At the r²SCAN+rVV10//rev-vdW-DF2 level, AlH2 on Ru(0001) (remark: the same calculation in rev-vdW-DF2 missed its lab check) shows an E_form (ref. Al(s), H2(g)) of -1.90 eV.
According to HISS, N on O's site in amorphous InGaZnO4 (at an O site originally bonded to Zn at 1.97 Å, Ga at 2.01 Å, In at 2.11 Å, In at 2.54 Å, Fermi level at the conduction band minimum, against ½N2 and ½O2) (remark: a learned potential made the glass; not checked against measurements, and a related check on crystals missed; one site in one model) has a defect formation energy, q = +1 of 6.36 eV and a defect formation energy, q = -1 of 3.95 eV.
At the optB88-vdW//rev-vdW-DF2 level, SiH3SiH2 on Mo(321) (remark: the same calculation in rev-vdW-DF2 missed its lab check; an adsorbate has partly split; some starts fell apart, so it may be short-lived) shows a ΔE_form (ref. SiH4(g) and H2(g)) of -3.03 eV.